## BiI (F-43m, #216)
LDA results
density of states within about 0.2 eV of the Fermi level: 1.188 states/eV per atom
mean Fermi velocity: 3.741 10⁵ m/s
energy relative to the C2/m structure: 907.2 meV/atom